First-principles data

ZrNiSi₂ (131) surface (space group Cmcm) | the study of adsorption in HSE06+D4 (starting from r2SCAN's structures) | hydrogen adsorption energy E_ads at the HSE06-D4 level: -0.34 eV
Li₂HfO₃ (100) surface (space group C2/m) | r2SCAN+rVV10 | ionization potential: 6.21 eV
Ba₂Ca₂Bi₂S (space group I4/mmm) | r2SCAN+rVV10 | ΔHf: -1.57 eV/atom
Cu₂MgSiTe₃Se (001) surface (space group Cm) | r2SCAN+rVV10 | surface energy: 0.45 J/m2
Ca₂AsBr (space group R3̄m) | r2SCAN | magnetic moment per atom: 0.00 Bohr magnetons per atom
Sc₈OsV₇O₃₂ (space group C2) | r2SCAN | bulk modulus K: 162 GPa
InGe₂SbTe₅ (space group P3m1) | HSE06 | computed energy band gap: 0.00 eV
La16Si23CO72 (space group Cm) | r2SCAN | ΔHf: -3.29 eV/atom
Sr4RhO6 (space group R-3c) | r2SCAN | elongation of the Wulff shape: 1.47 | ECS flatness: 1 | Wulff area fraction of the main facet family: 48 % | area-weighted mean surface energy from the Wulff construction: 1.04 J/m2 | formation energy of a 5-nanometer particle: -2.389 eV/atom | Wulff crystal sphericity: 0.93
Cs₈Sm₈Ge₇SiSe₃₂ (space group P1) | HSEsol (remark: 4f levels left out) | computed energy band gap: 2.56 eV
Hf2MnSi2 (space group P4/mbm) | r2SCAN | bulk modulus K: 142 GPa
pyrite-type MgSe2 (space group Pa-3) | r2SCAN+rVV10 | min ω_opt(Γ): 81 1/cm | ω_max(Γ) with LO–TO splitting: 302 1/cm